At the DFT (r2SCAN) level, BaAlH₅ in Pna2₁ shows a mean phonon frequency ⟨ω⟩ for Ba atoms of 80 cm-1, a mean phonon frequency ⟨ω⟩ for Al atoms of 294 cm-1 and a mean phonon frequency ⟨ω⟩ for H atoms of 1004 cm-1.